Task: estimate the TASK result for HgMgSe2Te2Zn2 [Pm].
Answer: theoretical bandgap 1.68 eV